First-principles data

Task: estimate the ωB97M-V/SMD//B3LYP-D4 with no outer waters result for [Ti(H₂O)₆]3+ (solvent: water) (octahedral, doublet).
Answer: IAO charge on Ti 1.53 e, average H2O ligand charge (IAO) 0.25 e, highest IAO charge on any H atom 0.458 e and Ti atomic spin density 0.99

Task: estimate the LAK on r2SCAN geometries result for an In atom (bonded to 4 O; 3.58 Å from the defect) at an O vacancy (charge 0; the missing O was bonded to 2 In and 2 Zn; nearest metals In at 1.4 Å, Zn at 2.0 Å, Zn at 2.0 Å, Zn at 3.3 Å and Ga at 3.3 Å) in amorphous InGaZnO₄ quenched at 270 K/ps (remark: such values missed their lab check, which had only other elements; a learned potential made the glass; the structure isn't a minimum in HSE06; includes a lasting rearrangement of the glass).
Answer: ¹¹⁵In C_Q 138 MHz

Task: estimate the r2SCAN+rVV10 result for the reaction Si-O + H2O → Si-OH + H-O of one molecule with one Si-O bond in amorphous SiO₂ (low density) (at one 1.63 Å bond picked for a low transition state, with the attacked Si bonded to 4 O, and the leaving O to 2 Si at an angle of 125° to the bond) (remark: this method missed its lab check on reaction energies; the glass is a bond-switching model).
Answer: energy of reaction from the separated gas molecule and glass, negative when energetically favored -0.32 eV

Q: What does r2SCAN+rVV10//rev-vdW-DF2 give for the reaction RuO2* → RuO* + O* on Ru(0001) precovered with 3.9 CO per nm² (1.02 nm² cell) (remark: this method puts whole depositions too far uphill)?
A: The reaction energy at infinite separation of the adsorbed species is -0.67 eV.

Q: What does r2SCAN meta-GGA give for a S_O center in baddeleyite-type HfO₂ (on the O site with 3 Hf neighbours at a mean 2.08 Å, net spin 0 μB at charge +6 and 1 μB at charge +5, in a metastable form at charge +5) (remark: it has rearranged away from the named sites; the same atoms are lower as another defect; one charge is never the lowest (negative U); an unsure charge correction; the carrier changes its orbital on the way; such barriers missed their lab check, and real ones can be far lower)?
A: The Marcus barrier for conduction-band electron capture by the +6 charge state is 0.05 eV.

Q: What does r2SCAN-D4/SMD//B3LYP-D4 give for Si-Ge bond oxidation by CH3CO3H(aq) (SiGe under native oxide, cluster model Si(OSiH₃)(GeH₃)₂-GeH₃) (3 further explicit waters, etchant at 1 mol/L, one-step oxidation) (remark: this method missed its lab check)?
A: The ΔG(separated reactants → reactant complex) at 25 °C is 25.6 kJ/mol, the Gibbs energy of the transition state relative to the separated reactants (Si-O forms, Ge-O forms, Si-Ge breaks, O-O breaks and H transfer, 25 °C) is 59.5 kJ/mol and the relative Gibbs energy of the post-reaction complex (25 °C, separated reactants as zero) is -412.6 kJ/mol.

Q: What does ωB97M-V//ωB97X-D3(BJ) give for the gas-phase ion-pair formation e⁻ + TeHMe → TeMe⁺ + H⁻ + e⁻ (remark: not checked against measurements)?
A: The thermochemical reaction threshold ΔE(0 K) is 10.26 eV.

Q: What does r2SCAN on r2SCAN+rVV10 geometries give for an N atom (in C10H24N3W; bonded to C and W; one of 2 alike) of the adsorbed product of the step N-H* + W(NtBu)2(NMe2)2 → N-W(NtBu)2(NMe2)* + HNMe2 on (0001) surface of β-Si₃N₄ with NH₂ and NH coverages of 6.0 and 6.0 nm⁻² (coverage 0.67 per nm²) (remark: the product may have lower forms)?
A: The Q_Bader of N (ground state) is -1.22 e, the Q_Bader of N (final state, incl. core-hole charge) is -1.13 e, the gain in QTAIM electron population of the adsorbate due to the core hole (exaggerates the charge transfer) is 0.20 and the peak-to-peak variation of the initial-state nitrogen 1s shift among like atoms is 0.11 eV.

Task: estimate the RPBE//r2SCAN+rVV10 result for an inhibitor layer of pentanenitrile (bound by BuCN → C5H8N* + ½ H2) on bare Mo(110) (1.54 nm² cell) (remark: r2SCAN+rVV10 missed its lab check on layers' densities and losses).
Answer: reaction energy per additional molecule on increasing the coverage from 0 to 0.7 nm⁻² -1.52 eV, reaction energy per additional molecule on increasing the coverage from 0.7 to 1.3 nm⁻² -1.50 eV, reaction energy per additional molecule on increasing the coverage from 1.3 to 2 nm⁻² -0.82 eV, reaction energy per additional molecule on increasing the coverage from 2 to 2.6 nm⁻² 0.29 eV and reaction energy per additional molecule on increasing the coverage from 2.6 to 3.3 nm⁻² 1.68 eV

Task: estimate the CCSD(T)//ωB97X-D3(BJ) result for Cl atom loss from gaseous TeCl(NCO) to form Te(NCO) (remark: not checked against measurements).
Answer: 0 K bond dissociation energy 2.54 eV

Task: estimate the r2SCAN meta-GGA result for an O atom (bonded to 3 Ga; 3.31 Å from the defect) at interstitial H (charge +1; as a hydroxyl; nearest metals Ga at 2.3 Å, Ga at 2.4 Å, Ga at 2.5 Å, Ga at 2.7 Å and Ga at 3.1 Å) in Ga₂O₃ (amorphous) (remark: not checked against measurements; a learned potential made the glass; without the cell's charged background, about 0.2 eV higher per unit of positive charge; with the core hole its sign may differ).
Answer: initial-state chemical shift of the O 1s binding energy from its mean in the defect-free film -0.06 eV and initial-state chemical shift of the O 1s XPS binding energy from the same atom's defect-free value 0.10 eV

Task: estimate the RPBE result for P at the fcc Cu Σ5 (210)[001] symmetric tilt GB (one solute atom per 0.86 nm²) (remark: only its sign in r2SCAN was checked against measurements).
Answer: change in ideal work of separation per segregant atom, Rice-Wang thermodynamic model, segregant at its most favourable site on either fracture surface (negative if embrittling) -0.52 eV

Q: What does rev-vdW-DF2 give for HCO* → CH* + O* on Ir(111) precovered with 5.8 × 10¹⁴ CH cm⁻² (1.03 nm² cell) (remark: the barrier may be too high, as the path starts above the reactants' lowest state)?
A: The length of the breaking C-O bond in the transition state is 1.85 Å, the TS imaginary mode frequency with a frozen slab (absolute value) is 515 cm-1, the total net Bader charge of the adsorbed species in the TS geometry is -0.79 e and the ZPE correction to the forward barrier is -0.06 eV.

Task: estimate the binary-encounter-Bethe (BEB) theory on Hartree-Fock orbitals with an ωB97M-V threshold result for gaseous ZnMeEt (name: ethyl(methyl)zinc) (remark: not checked against measurements).
Answer: σ_ion (total, electron impact, 70 eV) 11.7 Å², σ_ion (total, electron impact, 100 eV) 11.4 Å², σ_ion (total, electron impact, 200 eV) 9.28 Å², σ_ion (total, electron impact, 500 eV) 5.71 Å² and σ_ion (total, electron impact, 1000 eV) 3.57 Å²

Task: estimate the ωB97X-D3(BJ) result for gaseous CdF2⁻ (doublet, anion of: cadmium difluoride).
Answer: harmonic vibrational wavenumber (mode 1 of 3, in increasing order) 106 cm-1, harmonic vibrational wavenumber (mode 2 of 3, in increasing order) 395 cm-1 and harmonic vibrational wavenumber (mode 3 of 3, in increasing order) 398 cm-1

Task: estimate the r2SCAN+rVV10 result for an anatase cell of 8 TiO₂ units in which bismuth replaces 2 of the titanium atoms and 1 oxygen atom is missing (lowest arrangement found, stress-free, space group P-1, the ideal anatase cell's axes a ≤ b) (remark: this method missed its lab check; the anatase cell is probably only metastable).
Answer: soft-mode wavenumber along a 296 cm-1, soft TO mode frequency for E ∥ b 184 cm-1, frequency of the soft mode polarized along c 111 cm-1, soft-mode share of the a-axis lattice permittivity 0.17, soft-mode dielectric strength normalised to the sum over all polar phonons (E ∥ b) 0.17 and proportion of the ionic dielectric response along c arising from the soft phonon 0.16

Task: estimate the transition-state theory on r2SCAN+rVV10 (no better than guessing on published processes) result for the initial uptake of MoCl5 after the inhibitor (tert-butyl)(dimethylamino)dimethylsilane (100 Pa; a layer with a one-molecule gap in each cell wherever it stays) on adsorbate-free TiN(100) paired with non-crystalline SiO₂ bearing 4.1 OH per square nanometre (precursor at 10 Pa) (remark: this method missed its lab check on sticking probabilities; first steps on ideal surfaces, not a film's selectivity; one patch of a glass that a learned potential made; the slab has a lower form; this approach missed its lab check on selectivity).
Answer: log10 of the uptake rate on TiN(100) over that on SiO₂ at 250 °C 5.8

Task: estimate the r2SCAN+rVV10 on rev-vdW-DF2 geometries result for an ordered monolayer of the thiol C12H10S (R-SH → RS* + H*, R = biphenyl-4-yl, H* on a surface anion) on adsorbate-free Cu₂O(111) (4.84 molecules per nm², 3 per cell) (remark: not checked against measurements; a non-stoichiometric surface may be more stable; the molecules pull a cation off the surface, and may etch it).
Answer: ΔE_rxn per molecule (vs uncoated surface + gas, negative if favourable) -2.34 eV

Task: estimate the HSE06 on r2SCAN geometries result for an H atom (neighbours In at 1.82 Å (which has 4 O); nearest O at 2.65 and 2.69 Å) at interstitial H (charge -1; as H on metal; nearest metals In at 1.8 Å, Ga at 2.3 Å, Ga at 2.7 Å, Zn at 2.8 Å and Zn at 3.0 Å) in non-crystalline In–Ga–Zn oxide with [In]:[Ga]:[Zn] = 4:2:3 (remark: such values missed their lab check, which had only other elements; a learned potential made the glass; usually not the lowest form at this charge).
Answer: electric quadrupole coupling constant C_Q of the ²H nucleus 0.047 MHz and ηQ 0.16

Q: What does rev-vdW-DF2 give for TaCp adsorbed on Si-terminated TaSi2(10-12)?
A: The minimum adsorbate–surface Ta–Si distance is 2.56 Å, the shortest bond between an Ta atom of the adsorbate and an Ta atom of the surface is 3.17 Å, the maximum Ta-C bond length within the adsorbate is 2.43 Å and the maximum C–C bond distance in the adsorbate is 1.43 Å.

Task: estimate the r2SCAN-D4//ωB97X-D3(BJ) result for the reaction SnF₂(NH₂)(g) + e⁻ → SnF₂⁺(g) + NH₂(g) + 2e⁻ (remark: not checked against measurements).
Answer: thermochemical reaction threshold ΔE(0 K) 12.01 eV

Task: estimate the HSE06 ΔSCF result for the mean line of the regular In atoms inside the In0.5Ga0.5P in a stack of coherent epitaxial film of In₀.₅Ga₀.₅P on the (001) surface of GaAs (remark: one small model of the interface; the alloy is an ordered stand-in).
Answer: ΔEB(In 3d) relative to InCl₃(g) (solid from E_VBM of GaAs, gas from E_vac) -9.44 eV

Q: What does transition-state theory on r2SCAN on r2SCAN+rVV10 geometries give for one HCl molecule in amorphous SiOCN with 11% H (modelled as Si40O40N18C10H14) (remark: not checked against measurements; the glass is a bond-switching model; for the intact gas, which may also react with the glass; uncertain by an order of magnitude or more; a real film may be far more permeable)?
A: The log10 of the permeability coefficient in mol/(m·s·Pa) at infinite dilution and 200 °C, median over 5 simulation cells is -30.6 and the log10 of the permeability coefficient in mol/(m·s·Pa) at infinite dilution and 400 °C, median over 5 simulation cells is -26.0.

Task: estimate the HSE06 on r2SCAN geometries result for a Zn atom (bonded to 5 O at 1.90 to 2.37 Å) in non-crystalline Ga-Zn oxide of metal composition Ga:Zn = 1:1 (defect-free, quenched sample 1) (remark: such values missed their lab check; a learned potential made the glass).
Answer: ⁶⁷Zn NMR quadrupolar coupling parameter C_Q -27.4 MHz